DFT results

Formula; Space group; Case; Theory; Remark; Calculated band gap [eV]; measured
C3I3P3; R-3c, No. 167; at 3 GPa; HSE06+D3; -; 1.82; -
GaSnO3; P-31m, No. 162; -; HSE06 hybrid DFT; -; 2.85; -
HfTiSSe2Te; Pm; -; HSE06+D3(BJ); doubtful: the cell's symmetry or starting geometry may have kept it from a lower structure; 0.00; -
CH4N2S; P2_1/c, No. 14; -; HSE06+D3; -; 5.56; -
Na6PO5Br; F-43m, No. 216; -; HSE06 hybrid DFT; -; 3.94; -
Mo2V2C3; R3m, No. 160; -; PBEsol+DMFT; -; 0.00; -
HfTi2Fe3Rh3Ga3; Imm2, No. 44; -; BEEF-vdW; -; 0.00; -
MnCoB2; Pmc2_1, No. 26; at 8 GPa; HSE06 hybrid DFT; doubtful: the cell isn't fully relaxed; 0.00; -
Na2LiSbS4; I-4, No. 82; -; HSE06 hybrid DFT; -; 3.30; -
MgYNO; Pca2_1, No. 29; -; HSE06 hybrid DFT; -; 1.84; -
MnGaSn; I4/mmm, No. 139; spins alternating (100) planes; DFT (PBEsol); -; 0.00; -
ordered Ga0.5Al0.5P0.75Sb0.25; R3m, No. 160; -; r2SCAN meta-GGA; -; 0.39; -
RuSe2; P4_2/mnm, No. 136; -; HSE06 hybrid DFT; -; 0.00; RuSe2 (Pa-3): band gap 0.9 eV
AuP3O8; C2/m, No. 12; -; HSE06 hybrid DFT; -; 4.83; -
Al3S4; P-43m, No. 215; -; DFT (PBEsol); -; 0.00; -
Ti2Ru2CoCuAl2; I-4, No. 82; -; AM05; -; 0.00; -
BI3; P63/m; at 6 GPa; HSE06+D3; -; 2.78; -
Y3Ni2Ag3; P-62m; -; HSE06 hybrid DFT; -; 0.00; -
C5H11NO2; P2_1/c, No. 14; at 2 GPa; HSE06+D3(BJ); -; 7.53; -
Cs2Te3; Cmc2_1, No. 36; +2% uniaxial strain along [100]; r2SCAN meta-GGA; -; 0.75; -
Hf2Zr3N5; I4/mmm; -; r2SCAN meta-GGA; -; 0.00; -
N-Nb2O5; C2/m, No. 12; +2% biaxial strain in the (001) plane, other dimensions held; HISS; -; 3.75; Nb2O5 (phase not stated): band gap 3.4 eV (n-type)
Nb2MnTe4; C2/m; spins 120° spiral; DFT (PBEsol); -; 0.00; -
Co3PtCu; R3m, No. 160; at 10 GPa; mTASK; -; 0.00; -
VSnSe3Te; Cm, No. 8; -; PBEsol+DMFT; -; 0.00; -
Hf2CoPd3Ge3; Amm2, No. 38; on the lattice of Ti2CoPd3Ge3; PBEsol+DMFT; -; 0.00; -
α-Fe2O3; R-3c; -; HSE06 hybrid DFT; -; 2.25; band gap 2.3 eV
SnTiMoS6; P3m1, No. 156; on the lattice of SnZrMoS6; HSE06 hybrid DFT; -; 0.00; -
RbMg4Sb3; P4/mmm; -; HSE06 hybrid DFT; -; 1.36; -
Fe2AsTe; P6_3/mmc, No. 194; -; HSE06 hybrid DFT; -; 0.00; -
VMo3Au2; P1; -; DFT-LDA; -; 0.00; -
MnTaSe3; P2_1/m, No. 11; at 4 GPa; DFT-LDA; -; 0.00; -